Calculated properties

Ru-Ni compound RuNi3 (Pm-3m, cubic) by DFT (r2SCAN) -> electronic density of states near the Fermi level (within about 0.2 eV) 1.691 states/eV per atom, Voigt–Reuss–Hill shear modulus 102.0 GPa, isotropic Young's modulus in the Voigt–Reuss–Hill (VRH) scheme 269.7 GPa, elastic tensor component C11 333.1 GPa, elastic tensor component C12 212.6 GPa, elastic tensor component C44 145.1 GPa
Pt4Se (P-421c) by DFT (LDA) (remark: doubtful: the average over energy may be far from the value at the Fermi level itself, and can even change the other way) -> electronic density of states near the Fermi level (within about 0.2 eV) 0.558 states/eV per atom
Y-Pd-Au-Zn compound Y4PdAu2Zn (R-3m, rhombohedral), same cell size and shape as Y4PdCu2Zn by DFT (r2SCAN) -> electronic density of states near the Fermi level (within about 0.2 eV) 0.513 states/eV per atom, Voigt–Reuss–Hill shear modulus 39.21 GPa, isotropic Young's modulus in the Voigt–Reuss–Hill (VRH) scheme 105.0 GPa, elastic tensor component C11 163.1 GPa, elastic tensor component C12 85.79 GPa, elastic tensor component C13 78.65 GPa
tungsten phosphide WP2 (C2/m, monoclinic), applied [010]–[100] shear of +2.25% by DFT (r2SCAN) -> electronic density of states near the Fermi level (within about 0.2 eV) 0.270 states/eV per atom, E_strain 2.829 meV per atom, τ 2.742 GPa
Pd-Au-In compound PdAu2In (P3m1, trigonal), uniaxially strained by -0.75% along [11-20] by WC -> electronic density of states near the Fermi level (within about 0.2 eV) 0.359 states/eV per atom, average electron speed at the Fermi level 7.502 10⁵ m/s, E_strain -0.018 meV per atom, stress along the uniaxial loading direction (positive for tension) 0.002 GPa
Ir-Pt-Cu compound Ir3PtCu (R3m, rhombohedral), 2.5 GPa by DFT (r2SCAN) -> electronic density of states near the Fermi level (within about 0.2 eV) 1.072 states/eV per atom
titanium indium gallium carbide Ti4InGaC2 (R-3m, rhombohedral) by vdW-DF3-opt2 -> electronic density of states near the Fermi level (within about 0.2 eV) 0.360 states/eV per atom
Zr-Ag-Al compound ZrAgAl (Imma, orthorhombic) by DFT-PBEsol -> electronic density of states near the Fermi level (within about 0.2 eV) 1.186 states/eV per atom
Ru-Ni-Co compound Ru3Ni2Co2 (R-3m, rhombohedral), same cell size and shape as Ru3Rh2Co2 by DFT (r2SCAN) -> electronic density of states near the Fermi level (within about 0.2 eV) 1.169 states/eV per atom, spin polarization near the Fermi level -44.56 %, highest spin magnetic moment among all atomic sites 1.995 μB
titanium aluminum nitride Ti7AlN2 (Fm-3m, cubic) by BEEF-vdW -> electronic density of states near the Fermi level (within about 0.2 eV) 1.049 states/eV per atom, Voigt–Reuss–Hill shear modulus 73.51 GPa, isotropic Young's modulus in the Voigt–Reuss–Hill (VRH) scheme 191.3 GPa, elastic tensor component C11 255.6 GPa, elastic tensor component C12 113.2 GPa, elastic tensor component C44 75.06 GPa
Ti-Rh-Au-Sn compound TiRhAuSn (F-43m, cubic), same cell size and shape as TiRhCuSn by DFT (LDA) -> electronic density of states near the Fermi level (within about 0.2 eV) 0.702 states/eV per atom, average electron speed at the Fermi level 3.067 10⁵ m/s
ZrTaRu2 (P4/mmm), +2.4% uniaxial strain along [100] by DFT-PBEsol -> electronic density of states near the Fermi level (within about 0.2 eV) 0.917 states/eV per atom, average electron speed at the Fermi level 3.039 10⁵ m/s, stress along the uniaxial loading direction (positive for tension) 2.490 GPa
Mo-Co-Sn compound Mo3Co4Sn2 (P-3m1, trigonal), applied [1-100]–[0001] shear of +1.12% by SCAN+rVV10 -> electronic density of states near the Fermi level (within about 0.2 eV) 0.497 states/eV per atom, spin polarization near the Fermi level 35.04 %, highest spin magnetic moment among all atomic sites 1.620 μB
strontium rhodium phosphide SrRh4P3 (P4/mmm, tetragonal), applied [110]–[001] shear of +2.4% by MS1 -> electronic density of states near the Fermi level (within about 0.2 eV) 0.316 states/eV per atom
Ru3Ge (Fm-3m), on the lattice of Co3Ge by DFT-PBEsol -> electronic density of states near the Fermi level (within about 0.2 eV) 1.305 states/eV per atom, average electron speed at the Fermi level 2.504 10⁵ m/s
Ti6CuTeSe (P-6) by DFT-PBEsol -> electronic density of states near the Fermi level (within about 0.2 eV) 0.715 states/eV per atom
Fe-Co-Al compound Fe4CoAl2 (R-3m, rhombohedral), 6 GPa by DFT (LDA) -> electronic density of states near the Fermi level (within about 0.2 eV) 0.780 states/eV per atom, spin polarization near the Fermi level 48.27 %, highest spin magnetic moment among all atomic sites 1.961 μB
Cd-La-Au-Zn compound CdLaAu2Zn2 (P-3m1, trigonal), uniaxially strained by +1.5% along [11-20] by DFT-PBEsol -> electronic density of states near the Fermi level (within about 0.2 eV) 0.542 states/eV per atom, E_strain 1.559 meV per atom, stress along the uniaxial loading direction (positive for tension) 1.482 GPa
TaW3C2N2 (Cm, monoclinic), uniaxially strained by +1.6% along [001] by SCAN -> electronic density of states near the Fermi level (within about 0.2 eV) 0.214 states/eV per atom
rubidium thallium gold hydride Rb2TlAuH6 (Fm-3m, cubic) by DFT-PBEsol -> electronic density of states near the Fermi level (within about 0.2 eV) 0.182 states/eV per atom, Voigt–Reuss–Hill shear modulus 20.56 GPa, isotropic Young's modulus in the Voigt–Reuss–Hill (VRH) scheme 49.08 GPa, Poisson's ratio (Voigt–Reuss–Hill average) 0.194, v_L (polycrystal) 2.904 km s⁻¹, isotropic aggregate V_S 1.790 km s⁻¹
Nb-V-Cr compound Nb2VCr (P4/mmm, tetragonal), same cell size and shape as Nb2VMo by WC -> electronic density of states near the Fermi level (within about 0.2 eV) 1.507 states/eV per atom, average electron speed at the Fermi level 3.753 10⁵ m/s
Co-Ag-Cu compound Co2Ag2Cu3 (I4mm, tetragonal) by r²SCAN+rVV10 -> electronic density of states near the Fermi level (within about 0.2 eV) 0.503 states/eV per atom, spin polarization near the Fermi level -48.19 %, highest spin magnetic moment among all atomic sites 2.072 μB
Ti2MnFePd2Al2 (P-4m2, tetragonal) by DFT-PBEsol -> electronic density of states near the Fermi level (within about 0.2 eV) 0.434 states/eV per atom, spin polarization near the Fermi level 26.03 %, highest spin magnetic moment among all atomic sites 0.983 μB, spin-orbit-induced magnetic anisotropy energy (positive for an easy axis) -0.002 meV per atom, K_u -0.021 MJ/m³, element-resolved orbital moment for the most magnetic element 0.015 μB
Ti3Sn (Pm-3m) by hybrid DFT (HSE06) -> electronic density of states near the Fermi level (within about 0.2 eV) 0.838 states/eV per atom
hafnium cobalt nickel silicide Hf2CoNiSi4 (Pm, monoclinic) by DFT (r2SCAN) -> electronic density of states near the Fermi level (within about 0.2 eV) 0.315 states/eV per atom
Hf2TaSe3Te3 (P3m1, trigonal) by DFT (LDA) -> electronic density of states near the Fermi level (within about 0.2 eV) 0.424 states/eV per atom
iron palladium manganese nitride FePdMn2N (P4/mmm, tetragonal) by DFT-PBEsol -> electronic density of states near the Fermi level (within about 0.2 eV) 1.048 states/eV per atom, spin polarization near the Fermi level -11.22 %, highest spin magnetic moment among all atomic sites 2.755 μB
HfRh4In2Si (P4/mmm) by hybrid DFT (HSE06) -> electronic density of states near the Fermi level (within about 0.2 eV) 0.351 states/eV per atom
lanthanum palladium gallium silicide LaPdGaSi (Cmcm, orthorhombic) by hybrid DFT (HSE06) -> electronic density of states near the Fermi level (within about 0.2 eV) 0.381 states/eV per atom, Voigt–Reuss–Hill shear modulus 52.08 GPa, isotropic Young's modulus in the Voigt–Reuss–Hill (VRH) scheme 132.8 GPa, Poisson's ratio (Voigt–Reuss–Hill average) 0.275, v_L (polycrystal) 4.912 km s⁻¹, isotropic aggregate V_S 2.737 km s⁻¹
SrLaRu2Ge2 (P4mm) by DFT (LDA) -> electronic density of states near the Fermi level (within about 0.2 eV) 0.731 states/eV per atom
cobalt aluminum silicide Co2AlSi2 (P-3m1, trigonal), -2% (0001) biaxial strain by HLE17 -> electronic density of states near the Fermi level (within about 0.2 eV) 0.262 states/eV per atom
Pt-Ni compound Pt2Ni3 (I4/mmm, tetragonal), same cell size and shape as Pt2Ag3 by DFT (r2SCAN) -> electronic density of states near the Fermi level (within about 0.2 eV) 1.262 states/eV per atom, spin polarization near the Fermi level -72.85 %, highest spin magnetic moment among all atomic sites 1.028 μB